First-principles data

A surface Zr atom (bonded to 8 O; 1.9 Å below the adsorbate-free surface's top heavy atom) beside reacted B2H6 (rearranged) on hydroxylated monoclinic ZrO2(-111) surface (4.5 bridging OH/nm²) (surface coverage 0.75 nm⁻²) was studied in PBEsol ΔSCF on r2SCAN+rVV10 geometries (remark: its lab check passed, but had no case like this; other products may be lower; less sure for a transition metal in a compound), where its Zr 3d5/2 relative binding energy (substrate line set to zero) equals 0.21 eV.